At the HSE06-D3(BJ)//r2SCAN+rVV10 with a CCSD(T) cluster correction level, the etch step (*Si)Si(OH)3 + HCl(g) → *SiH + SiCl(OH)3(g) (HCl breaking the last Si-Si back bond) on H-covered Si(111) with one adatom bound to each topmost Si (1.15 nm² cell) (remark: not checked against measurements) shows an energy change on adsorption of the intact reactant (negative if bound) of -0.33 eV, a net energy change from isolated reactants to isolated products of -0.71 eV, an E(adsorbed products) − E(separated reactants) of -1.02 eV and a desorption energy E_des of the volatile product of 0.31 eV. At the r2SCAN+rVV10 level, a surface W atom (bonded to 10 W, and to Mo and Cl of the adsorbate; level with the adsorbate-free surface's top heavy atom; one of 2 alike) beside the adsorbed product of the step MoCl3* → MoCl2* + Cl* (earlier: MoCl5 dissociates at its bond to Cl, then the fragment gives Cl to the face) on bare W(110) (coverage 0.88 per nm²) (remark: one Cl had left the Mo atom beforehand, which the equation doesn't show; the product may have lower forms) shows a minimum bond distance r_min(W–W) of 2.69 Å, an upper end of the W–W bond-length range of 3.24 Å, a W(surface)-Mo(adsorbate) bond distance of 2.48 Å and a W(surface)-Cl(adsorbate) bond distance of 2.61 Å. According to ωB97M-V//r2SCAN+rVV10, the ligand transfer F* + AlCl2(CH3) → Cl* + AlFCl(CH3), which hands Cl to a top Hf atom (originally bonded to 5 F and 1 O) on amorphous HfO2 (6.7 F nm⁻²) (1.19 nm² cell) (remark: not checked against measurements; one patch of a glass that a learned potential made; the surface is metastable, as it has a lower form) has an energy of adsorption before the reaction step (negative if bound) of -2.18 eV, an energy of reaction between the separated reactants and the separated products of -0.01 eV, a reaction energy to the adsorbed products, referenced to the separated reactants, excluding desorption of -1.99 eV and a ΔE_des of the gaseous product of 1.98 eV. At the r2SCAN+rVV10 level, a C atom (bonded to H and 2 C; one of 5 alike) of intact adsorbed aniline on amorphous Al2O3 with 7.2 OH per nm² (coverage 0.90 per nm²) (remark: one small patch, and a learned potential made the glass; the surface is metastable, as it has a lower form) shows a bond length d(C-H) of 1.08 Å, a d(C–C) of 1.39 Å and a perpendicular height above the outermost heavy atom of the adsorbate-free substrate of 0.3 Å. According to DFT-PBEsol, a lithium dopant on an aluminum site (Li_{Al}) in CsCl-type NiAl (remark: not checked against measurements) has an isotropic elastic dipole (positive for lattice expansion) of -1.8 eV. At the HSE06 on r2SCAN geometries (VASP) level, interstitial Fe at the coherent twin boundary on (111) in cubic Ge [No. 227] (charge 0) (remark: not checked against measurements) shows a segregation energy at the lowest-energy site in the fault (negative = bound) of -0.048 eV. According to DFT-PBEsol, the band of the bend of OH bonded to Si (2 modes per cell) at the reacting site after the step O-H* + Si(nPr)Cl3 → O-SiCl3* + C3H8 on Q³ α-cristobalite SiO2(101) surface (4.9 SiOH nm⁻²) (1.6 nm² cell) (remark: such values missed their lab check in r2SCAN+rVV10; the product may have lower forms; less sure, as it couples to atoms that were held) has a harmonic band position averaged over modes with intensities as weights of 869 1/cm. At the r2SCAN+rVV10//rev-vdW-DF2 level, atomic Cl adsorbed on Mo(321) (remark: the same calculation in rev-vdW-DF2 missed its lab check) shows a binding energy to the surface (negative if bound) of -4.90 eV and a formation energy w.r.t. HCl(g) + H2(g) of -2.63 eV. At the HISS + transition-state theory with r2SCAN prefactors level, H interstitial in amorphous In-Ga-Zn-O (In:Ga:Zn = 1:1:4) (156-atom sample no. 3) (remark: a learned potential made the glass; the activation energy is too high, to judge by measurements) shows an Arrhenius activation energy of the defect diffusivity (q = +1, 100–400 °C) of 1.21 eV and a log10 of the diffusion pre-exponential factor D_0 in cm²/s, charge state +1, 100 to 400 °C of -1.7. At the LDA on r2SCAN+rVV10 geometries level, a free-standing (111) film of 5 cation layers cut from monoclinic (P21/c) ZrO2 (with 1 HF taken up on each face per 49 Å² cell) (remark: not checked against measurements; sensitive to the arrangement of H) shows a magnitude of the vacuum-level step across the film of 0.00 eV. According to DFT-PBEsol, Ruddlesden-Popper Sr3Zr2O7 (stress-free, space group Cmc21, the ideal Ruddlesden-Popper cell's axes a ≤ b) (remark: not checked against measurements) has an average bond angle at anions shared by neighboring octahedra of 156.6 degrees and a largest departure of a unit-cell angle from 90° of 0.1 degrees. According to HSE06-D3(BJ)//r2SCAN+rVV10, the etch step (*Ge)(*GeH)(*Si)Si(OH) + H2O(g) → (*Ge)(*GeH)Si(OH)2 + *SiH (H2O breaking the Si-Si back bond) on Si0.5Ge0.5(100) surface with OH on the Si atom and H on the Ge atom of every dimer, on alternating sides of the dimer row (at the Si that starts bonded to O at 1.66, Si at 2.36, Ge at 2.40 and Ge at 2.47 Å, whose 2.36 Å bond breaks, 1.22 nm² cell) (remark: not checked against measurements; one random arrangement of the alloy) has an energy change on adsorption of the intact reactant (negative if bound) of -0.65 eV and a product energy minus the sum of the isolated reactant energies of -0.45 eV. According to ωB97M-V without VV10//ωB97X-D3(BJ), gaseous Hf(OMe)4(NHMe2) (name: (dimethylamine)tetramethoxohafnium) (remark: not checked against measurements) has an isotropic static electronic polarizability of 21.6 Å³. At the transition-state theory on optB88-vdW//r2SCAN+rVV10 level, tricarbonyl(trimethylenemethane)ruthenium adsorbed on a full inhibitor layer of bis(dimethylamino)dimethylsilane (bound by SiMe2(NMe2)2 → SiC6H17N2* + ½ H2; 1.9 per nm²) on bare Ru(0001) (1.57 nm² cell, gas at 10 Pa) (remark: not checked against measurements; with estimated vibrations) shows a log10 of the equilibrium fractional coverage of the molecular (non-dissociated) precursor state at 250 °C, ignoring its reactions of -8.4. According to LDA on rescaled PBEsol geometries, the step along [3-31] on the (110) surface of MoSi2 (C11b structure, unreconstructed, one layer high, from the vicinal (4 3 -3) surface with terraces 7.9 Å wide) (remark: the same calculation in r2SCAN+rVV10 missed its lab check) has a step energy per repeat unit along the edge of 1146 meV and a formation energy per unit length of step edge of 147.0 meV/Å. At the rev-vdW-DF2 level, the reaction cyclo[CH(SiH)CHCHCHCH]* → (Cp)* + SiH* on Ni/Si-terminated NiSi(010) (axes b < a < c) (remark: this method missed its lab check) shows an E_a from the adsorbed reactant of 0.67 eV.